At the r2SCAN+rVV10//rev-vdW-DF2 level, Ir(CO)* → Ir* + CO* on the Si-terminated IrSi(011) surface (b < a < c setting) with 15.3 Si nm⁻² preadsorbed (1.57 nm² surface supercell) (remark: the same calculation in rev-vdW-DF2 missed its lab check on clean surfaces' barriers; the surface itself rearranges; the layer rearranges into a lower form than its reference; an adsorbed state may be short-lived; the barrier may be far too high, as the path may not begin at the reactant's lowest pose; the layer is metastable; only an estimate, as no saddle converged) shows an activation barrier relative to the adsorbed reactant of 0.57 eV.
According to DFT-PBEsol, interstitial O at the (011) twin boundary in NiSi with the MnP structure (solute coverage of one atom per 0.66 nm²) (remark: not checked against measurements) has a solute-induced change in the work of separation per solute atom in the Rice-Wang model, lowest-energy site on either fracture surface (negative = embrittling) of -2.34 eV.
According to DFT (r2SCAN), an extra Ni atom in densified amorphous SiO2 (charge -1 e, most stable site in each amorphous cell, cell-averaged) (remark: this method missed its lab check; the glass is a bond-switching model) has a shortest interatomic distance from Ni of 1.87 Å.
According to HISS + one-dimensional multiphonon theory with HSE06 coupling, Ni_Zr in monoclinic ZrO2 (P21/c, no. 14) (total magnetization (μB): 2 for q = 0, 1 for q = -1) (remark: the same atoms are lower as another defect; a lower electronic state was found; the host also self-traps holes; from an extrapolated curve; near or past the s-wave limit, so it only shows fast capture; such values missed their lab check badly, and real capture can be far faster) has a direct non-radiative multiphonon capture cross-section for holes at 300 K, defect initially in charge state -1 of 3.4e-13 cm².